a Cs₂PdI₂Cl₄(100) slab (I4/mmm) (film 4.0 angstroms in thickness) was studied in HSE06, where its average nearest-neighbor distance ⟨d_NN⟩ equals 2.686 angstrom, its film thickness (nucleus to nucleus) equals 3.203 angstrom and its minimum interatomic distance equals 2.319 angstrom.

Within PBEsol+D3(BJ), Mg2GeSiN4 (Pmn21) (remark: doubtful: it includes the strain energy of another functional's geometry) is found to have a formation energy of -1.14 eV per atom.